{"compound": "elementary step CCHCHO* + O* → CCHCO* + OH* on Co(0001)", "method": "RPBE//rev-vdW-DF2", "remark": "not checked against measurements", "energy of reaction with all species adsorbed separately [eV]": 0.47}